Calculated properties

GFN1-xTB (tight binding) predicts that tetragonal AgCu$_{2}$Br$_{3}$ (space group I$\bar{4}$m2, No. 119) has an elastic constant C13 of 43.03 GPa, an elastic constant C33 of 55.17 GPa and an elastic constant C44 of 11.06 GPa.

r2SCAN+D3(BJ) gives WHfS3Se (space group P3m1) a density of 7.268 g/cm³, a mean distance to the nearest neighbour of 2.496 Å, a lattice constant a of 3.373 Å, a lattice constant c of 12.46 Å and a mean distance from the Hf site to its 6 nearest neighbours of 2.512 Å.